PBEsol on HSE06 geometries gives Ca on Al's site next to Mg on Al's site in wurtzite AlN (P63mc) (charge +1, spin 3/2, about Cs symmetry, nucleus: Al with 4 N at 1.85 to 1.95 Å, 4.08 Å from the atom with the most spin, mean of 2 alike) (remark: a state with opposed spins is lower; the ground state is unsure; the isotropic part lacks core polarization) an isotropic hyperfine parameter a for ²⁷Al of -5.34 MHz and an axial part b of the aluminum-27 hyperfine interaction (A∥ = A_iso + 2b) of 0.20 MHz.